optB88-vdW on rev-vdW-DF2 geometries run on adsorbate-free Mo(110) surface, ordered monolayer of the sulfonic acid C8H18O3S (R-SO3H → RSO3* + ½ H2, R = octyl), 4.77 molecules/nm², 1 per cell (remark: this kind of calculation missed its lab check; such changes were mostly too negative; noisy by about 0.05 eV) finished: work function difference (coated minus uncoated) = -3.06 eV